formula & functional & Al-Cl bond length (central atom to ligand) [Å] & Al-N bond length (central atom to ligand) [Å] & central Al atomic charge from intrinsic atomic orbitals [e] & q$_{Bader}$(Al), central atom [e] \\
\hline
gaseous AlCl2(NEtMe) & PBE0-D3(BJ) & 2.085 & 1.752 & 1.08 & 2.40 \\